crystal, method, remark, result
Y/Pt(111) (single adatom), RPBE, the same calculation in r2SCAN+rVV10 missed its lab check on barriers, adatom migration barrier for hopping in the most favourable direction 0.136 eV
"Al adatom (single) on Al(111), top layer Al_3Mn in composition", PBEsol, "not checked against measurements; the adatom is metastable, as it's lower once it enters or rearranges the surface; a lower route may have been missed; the adatom is partly embedded, or the surface buckles under it; the added element's arrangement is assumed", adatom migration barrier for hopping in the most favourable direction 1.127 eV
isolated Mo adatom on Cu(111) covered with 0.25 ML of I, r2SCAN+rVV10 in VASP, "not checked against measurements; the adatom is only metastable, as it can enter the surface; the adatom is metastable, as it's lower once it enters or rearranges the surface; it may sink or react before it hops; the added element's arrangement is assumed", adatom migration barrier for hopping in the most favourable direction 0.112 eV
a single W adatom on Ru(0001) with Ga in a quarter of its top layer, RPBE, not checked against measurements; the added element's arrangement is assumed, adatom migration barrier for hopping in the most favourable direction 1.332 eV
a single C adatom on monolayer 1T-ZrS2, HSE06//r2SCAN+rVV10, "the same calculation in r2SCAN+rVV10 missed its lab check on barriers; the adatom is metastable, as it's lower once it enters or rearranges the surface; it may sink or react before it hops", adatom migration barrier for hopping in the most favourable direction 1.563 eV
"a single Mg adatom on Si(111), with one F on each top Si atom", rev-vdW-DF2, the same calculation in r2SCAN+rVV10 missed its lab check on barriers; an idealized termination, adatom migration barrier for hopping in the most favourable direction 0.207 eV
a single Ti adatom on Rh(111), r2SCAN+rVV10, this method missed its lab check on barriers; the slab's magnetism may be an artefact, adatom migration barrier for hopping in the most favourable direction 0.312 eV
"lone Co adatom on the Ru-alloyed Ta(110) surface, with Ru in 25% of top-layer sites", r2SCAN+rVV10, not checked against measurements; the added element's arrangement is assumed, "adatom migration barrier for hopping in the most favourable direction 0.769 eV; E_exch, barrier for swapping with a top-layer atom 0.990 eV"
a single Co adatom on Nb(100), r2SCAN+rVV10, this method missed its lab check on barriers, "adatom migration barrier for hopping in the most favourable direction 0.959 eV; E_exch, barrier for swapping with a top-layer atom 1.390 eV"
Al/Ir(110) (single adatom), r2SCAN+rVV10, this method missed its lab check on barriers; the program warned about an electronic state; the slab's magnetism may be an artefact, "adatom migration barrier for hopping in the most favourable direction 0.310 eV; adatom migration barrier for hopping in the second most favourable direction 1.336 eV; E_exch, barrier for swapping with a top-layer atom 0.949 eV"
Zr/W(110) (single adatom), PBEsol, the same calculation in r2SCAN+rVV10 missed its lab check on barriers, adatom migration barrier for hopping in the most favourable direction 0.446 eV